r²SCAN-D4/SMD//B3LYP-D4 gives the Ge-Ge bond oxidation of GeH(GeH3)(OH)-GeH3 (germanium cluster model) by H2O2 with NH3 in aqueous solution (3 further explicit waters, etchant at 1 mol/L, its parts already together, one-step oxidation) (remark: this method missed its lab check; the change with temperature is unreliable; ωB97M-V's barriers for Ge and SiGe are far above those from measured etch rates) a log10 of the Eyring rate per bond in s⁻¹ (80 °C, 1 mol/L of preassociated etchant) of 1.1.

PBE0-D3(BJ)/SMD//B3LYP-D4 gives the wet-etch step in which aqueous H3PO4 breaks the In-O bond of In(OH)2(H2O)-OGa(OH)2(H2O) (cluster model of an IGZO- or ITO-type oxide of In, Ga, Zn or Sn) (3 further explicit waters, etchant at 1 mol/L, a path on which the metal first binds the new group) (remark: this method missed its lab check; the change with temperature is unreliable; the metal has fewer neighbors than in many solids, so may react far more easily than its film; the metal may hold too few waters; ωB97M-V's barriers on metals are below measured ones; forms with a further bridge, which can be much lower, were left out) a log10 of the Eyring rate per bond in s⁻¹ (80 °C, 1 mol/L of etchant) of 6.1 and a log10 of the Eyring rate per bond in s⁻¹ (160 °C, 1 mol/L of etchant) of 7.3.

LC-ωPBE-D3(BJ)/SMD//B3LYP-D4 predicts that the aqueous cleavage of the B-O bond of [BF3-OSiH3]⁻ (a cluster model of borosilicate glass) by acid hydrolysis with H3O⁺ (3 further explicit waters, etchant at 1 mol/L, direct path with no adduct) (remark: this method missed its lab check; the change with temperature is unreliable) has a log10 of the Eyring rate per bond in s⁻¹ (80 °C, 1 mol/L of etchant) of -5.7 and a log10 of the Eyring rate per bond in s⁻¹ (160 °C, 1 mol/L of etchant) of -3.6.

r²SCAN-D4/SMD//B3LYP-D4 gives the aqueous cleavage of the Si-Si bond of SiH(OSiH3)(SiH3)-SiH3 (a cluster model of silicon's native oxide) by HF2⁻ with NH4⁺ (3 further explicit waters, etchant at 1 mol/L, its parts already together, associative path) (remark: this method missed its lab check; the change with temperature is unreliable; B3LYP-D4 and ωB97M-V disagree, so the saddle may be misplaced) a log10 of the Eyring rate per bond in s⁻¹ (80 °C, 1 mol/L of preassociated etchant) of -0.9.

ωB97M-V/C-PCM//B3LYP-D4 gives the aqueous reaction of water with the ZnS model cluster Zn(OH)(H2O)2-SH that breaks the Zn–S bond (3 further explicit waters, in pure water, hydrolysis) (remark: this method missed its lab check; the change with temperature is unreliable; the metal has fewer neighbors than in many solids, so may react far more easily than its film; the metal may hold too few waters; ωB97M-V's barriers on metals are below measured ones) a log10 of the Eyring rate per bond in s⁻¹ (80 °C, in pure water) of 3.5 and a log10 of the Eyring rate per bond in s⁻¹ (160 °C, in pure water) of 4.6.

r²SCAN-D4/SMD//B3LYP-D4 gives the aqueous cleavage of the Si-O bond of Si(OSiH3)2(OH)-OH (a cluster model of SiO2) by H2PO4⁻ (3 further explicit waters, etchant at 1 mol/L, associative path) (remark: this method missed its lab check; the change with temperature is unreliable) a log10 of the Eyring rate per bond in s⁻¹ (80 °C, 1 mol/L of etchant) of 4.9 and a log10 of the Eyring rate per bond in s⁻¹ (160 °C, 1 mol/L of etchant) of 4.5.

PBE0-D3(BJ)/SMD//B3LYP-D4 predicts that F⁻ attack with NH4⁺ on the Ge-Ge bond of Ge(OH)3-GeH3 in aqueous solution (germanium cluster model) (3 further explicit waters, etchant at 1 mol/L, its parts already together, associative path) (remark: this method missed its lab check; the change with temperature is unreliable; ωB97M-V's barriers for Ge and SiGe are far above those from measured etch rates) has a log10 of the Eyring rate per bond in s⁻¹ (80 °C, 1 mol/L of preassociated etchant) of -7.6.

DLPNO-CCSD(T)/CBS//B3LYP-D4 plus ωB97M-V/SMD solvation gives Si-O bond breaking by F⁻ in the water-solvated Si(CH3)F2-OSiH3 cluster model of a low-dielectric-constant organosilicate (3 further explicit waters, etchant at 1 mol/L, associative path) (remark: this method missed its lab check; the change with temperature is unreliable; rough, as its top isn't a saddle) a log10 of the Eyring rate per bond in s⁻¹ (80 °C, 1 mol/L of etchant) of -0.1.